Computed values

According to GGA-PBEsol, a nanosheet of GeI2 has an ionization potential of 5.77 eV.
According to GGA-PBEsol, a sheet of InS (+0.75% uniaxial strain in its plane, at right angles to a shortest lattice vector) has an ionization potential of 6.34 eV.
According to HSE06@PBE, a nanosheet of MoTe2 has an ionization potential of 4.97 eV.
According to GGA-PBE, a nanosheet of ordered TiSe1.5S0.5 (+4.5% biaxial strain in its plane) has an ionization potential of 6.26 eV.
According to GGA-PBEsol, a nanosheet of SnS2 has an ionization potential of 6.74 eV.
At the WC level, a sheet of Sn2CO2 (+3% biaxial strain in its plane) shows an ionization potential of 7.07 eV.
At the r²SCAN level, a sheet of Mg2SiSe6S (remark: doubtful) shows an ionization potential of 6.28 eV.
According to HSEsol, a nanosheet of BiSBr has an ionization potential of 7.11 eV.
At the GGA-PBE level, a nanosheet of ordered MoS0.5Se1.5 (remark: doubtful) shows an ionization potential of 5.30 eV.
According to PBE+D3(BJ), a nanosheet of ordered InSe0.5S0.5 (remark: doubtful) has an ionization potential of 6.20 eV.
At the r²SCAN level, a nanosheet of CdPSe3 (remark: doubtful) shows an ionization potential of 5.91 eV.
According to GGA-PBE, a nanosheet of ordered PtS0.5Se1.5 (+2% biaxial strain in its plane) (remark: doubtful) has an ionization potential of 5.59 eV.
At the GGA-PBE level, a nanosheet of PtTe2 (+2.25% uniaxial strain along a shortest lattice vector, other dimensions held) shows an ionization potential of 4.82 eV.
At the GGA-PBEsol level, a nanosheet of ScAsSe2Te (remark: doubtful) shows an ionization potential of 4.53 eV.
According to GGA-PBEsol, a nanosheet of GeSe (-2% biaxial strain in its plane) has an ionization potential of 3.92 eV.
According to GGA-PBEsol, a sheet of TlGaS2 (remark: doubtful) has an ionization potential of 6.51 eV.